First-principles data

1. CSi3O8 (Fmm2): r²SCAN (remark: doubtful) m_h* (harmonic average over directions) 1.488 mₑ
2. Ba2O6TiZr (Pmm2, orthorhombic), P = 2 GPa: GGA-PBEsol (remark: doubtful) m_h* (harmonic average over directions) 1.211 mₑ
3. Cd3MgSe4 (Amm2, orthorhombic), ε_[100] = -1.5%, uniaxial: r²SCAN m_h* (harmonic average over directions) 0.316 mₑ, strain-induced change in total energy 0.917 meV per atom, σ_uniaxial (tensile > 0) -0.691 GPa
4. K2ClBr (P4/mmm): RPBE m_h* (harmonic average over directions) 1.876 mₑ
5. Ge6Si5Sn (P-4m2, tetragonal), +2.25% [110]/[001] shear strain: GGA-PBE (remark: doubtful: the gap is so narrow that the bands may be inverted) m_h* (harmonic average over directions) 0.104 mₑ
6. Hf3O8Sn (P-4m2, tetragonal), P = 4 GPa: GGA-PBEsol m_h* (harmonic average over directions) 1.522 mₑ
7. HfO6Sr2Ti (Pmm2, orthorhombic), (010) biaxial strain, ε_∥ = +3%, ε_⊥ = 0: GGA-PBE (remark: doubtful) m_h* (harmonic average over directions) 1.385 mₑ
8. MgO4Zn3 (Cm, monoclinic), ε_[001] = -1%, uniaxial: GGA-PBEsol m_h* (harmonic average over directions) 0.623 mₑ, strain-induced change in total energy 0.460 meV per atom, σ_uniaxial (tensile > 0) -1.136 GPa
9. LaLuO6Sc2 (P-3m1, trigonal), biaxial ε_∥ = +0.5%, (0001) plane: r²SCAN m_h* (harmonic average over directions) 2.049 mₑ, strain-induced change in total energy 0.400 meV per atom, mean in-plane normal stress in the tension-positive convention 1.213 GPa
10. Li2NbO6Ta (R-3, rhombohedral), biaxial ε_∥ = +1.6%, (0001) plane: GGA-PBEsol (remark: doubtful) m_h* (harmonic average over directions) 1.748 mₑ
11. Bi2LiO4Rb (C2, monoclinic): GGA-PBE (remark: doubtful) m_h* (harmonic average over directions) 2.245 mₑ
12. cadmium sulfide (P6_3mc, hexagonal), biaxial ε_∥ = +1%, (10-10) plane: LDA m_h* (harmonic average over directions) 0.255 mₑ, strain-induced change in total energy 1.293 meV per atom, mean in-plane normal stress in the tension-positive convention 0.849 GPa; vs observed: unstrained CdS (wurtzite, zincblende): hole mass = 0.8 m_e (300 K)
13. wurtzite BP (P63mc): PBE+D4 m_h* (harmonic average over directions) 0.371 mₑ, shear modulus (VRH average) 171.9 GPa, Young's modulus (Voigt–Reuss–Hill average) 385.8 GPa, elastic constant C11 425.6 GPa, elastic constant C12 58.64 GPa; vs observed: BP (F-43m): shear modulus = 136 GPa, Young's modulus = 324 GPa
14. In2N3Y (P-3m1, trigonal): revPBE m_h* (harmonic average over directions) 0.669 mₑ, shear modulus (VRH average) 81.60 GPa, Young's modulus (Voigt–Reuss–Hill average) 205.9 GPa, elastic constant C11 281.5 GPa, elastic constant C12 86.86 GPa
15. InB5N6 (P-62m): r²SCAN+D3(BJ) (remark: doubtful) m_h* (harmonic average over directions) 0.747 mₑ
16. CO4Si (P-6m2, hexagonal): GGA-PBE (remark: doubtful) m_h* (harmonic average over directions) 1.921 mₑ
17. Al2As3Ga2P (Cm, monoclinic), +2% strain along [100], no Poisson relaxation: GGA-PBEsol m_h* (harmonic average over directions) 0.177 mₑ, strain-induced change in total energy 3.609 meV per atom, σ_uniaxial (tensile > 0) 2.795 GPa
18. Ba2ZrSnO6 (P4/mmm): GGA-PBE (remark: doubtful) m_h* (harmonic average over directions) 1.253 mₑ
19. cesium magnesium fluoride (Pm-3m, cubic), cell parameters taken from RbMgF3: GGA-PBE (remark: doubtful) m_h* (harmonic average over directions) 1.196 mₑ
20. W3MoSe8 (Pmm2): GGA-PBEsol m_h* (harmonic average over directions) 0.844 mₑ
21. defect chalcopyrite zinc thiogallate, biaxial ε_∥ = -2%, (001) plane: r²SCAN m_h* (harmonic average over directions) 0.470 mₑ, strain-induced change in total energy 4.293 meV per atom, mean in-plane normal stress in the tension-positive convention -1.597 GPa
22. BiO3Y (Pmm2, orthorhombic): GGA-PBE m_h* (harmonic average over directions) 1.024 mₑ
23. LaSb5O12 (R-3m), +2.4% biaxial strain in the (0001) plane: PW91 (remark: doubtful) m_h* (harmonic average over directions) 2.241 mₑ
24. Cd2Zn3S5 (R3m), -1% biaxial strain in the (11-20) plane: WC m_h* (harmonic average over directions) 0.438 mₑ, strain-induced change in total energy 1.554 meV per atom, mean in-plane normal stress in the tension-positive convention -1.100 GPa
25. AlInP2 (R3m, rhombohedral), biaxial ε_∥ = -2%, (0001) plane: r²SCAN m_h* (harmonic average over directions) 0.341 mₑ
26. C5Si4Sn (P3m1, trigonal), biaxial ε_∥ = -0.75%, (0001) plane: GFN1-xTB (tight binding) m_h* (harmonic average over directions) 1.136 mₑ, strain-induced change in total energy 2.046 meV per atom, mean in-plane normal stress in the tension-positive convention -3.790 GPa
27. Ga2N7Y5 (R3m, rhombohedral), cell parameters taken from In5Ga2N7: LDA (remark: doubtful) m_h* (harmonic average over directions) 5.826 mₑ
28. CsPbF3 (Pm-3m), on the lattice of CsCaF3: LDA m_h* (harmonic average over directions) 0.202 mₑ
29. Al2LaO6Y (P4/mmm, tetragonal): GGA-PBE (remark: doubtful) m_h* (harmonic average over directions) 0.832 mₑ
30. AlN2OTa (C2/m, monoclinic), biaxial ε_∥ = +1.6%, (001) plane: GGA-PBEsol m_h* (harmonic average over directions) 0.821 mₑ, strain-induced change in total energy 8.108 meV per atom, mean in-plane normal stress in the tension-positive convention 6.984 GPa
31. tin nitride (I-43d, cubic): LDA (remark: doubtful) m_h* (harmonic average over directions) 0.718 mₑ
32. HfSe8Si2Zr (I-4m2, tetragonal): r²SCAN m_h* (harmonic average over directions) 0.867 mₑ